First-principles data

[DFT-r2SCAN] Co3GaAl2 [P4/mmm]: bulk elastic modulus = 176 GPa
[DFT-r2SCAN] antiperovskite Co3AlC: bulk elastic modulus = 223 GPa
[DFT-r2SCAN] hexagonal BaZnGe [No. 194]: bulk elastic modulus = 45 GPa
[DFT-r2SCAN] CaMg5Zn2 [Immm]: bulk elastic modulus = 40 GPa
[r2SCAN+rVV10] tetragonal La2AsS [No. 123]: bulk elastic modulus = 79 GPa
[DFT-r2SCAN] tetragonal YPt3Sn [No. 107]: bulk elastic modulus = 120 GPa
[DFT-r2SCAN] orthorhombic MgAlGe [No. 62]: bulk elastic modulus = 67 GPa
[r2SCAN+rVV10] orthorhombic SrAlAs [No. 62]: bulk elastic modulus = 52 GPa